formula  case  theory  remark  Arrhenius E_des for intact molecular desorption at 250 °C [eV]  log10(ν_des / s⁻¹) for desorption of the intact molecule at 250 °C  lg(k_des/s⁻¹), molecular desorption, T = 150 °C  lg(k_des/s⁻¹), molecular desorption, T = 250 °C  lg(k_des/s⁻¹), molecular desorption, T = 350 °C
amorphous HfO2 surface bearing 6.7 OH groups per nm²  tetraisopropoxohafnium adsorbed on a full inhibitor layer of aniline (bound by aniline + OH* → C6H6N* + H2O; 4.2 per nm²), less one molecule per cell,, slab cell with a surface area of 1.19 nm²  transition-state theory on r²SCAN+rVV10  not checked against measurements; crowded by its periodic images; one patch of a glass that a learned potential made; with estimated vibrations  0.98  19.9  8.2  10.4  11.9